Simulation summary

compound	symmetry	case	theory	result
pyrite-type GeN$_{2}$(110) surface	-	8.3 Å thick film	PBEsol	computed bandgap energy 0.00 eV
Ta4NbW5	P4/mmm	-	r2SCAN+SOC	N(E) within ~0.2 eV of E$_{F}$ 0.698 states/eV per atom